1. KLaO2 in R-3m: GGA-PBEsol (remark: without LO-TO splitting) highest phonon wavenumber at q = 0 (without LO–TO splitting) 413 cm^-1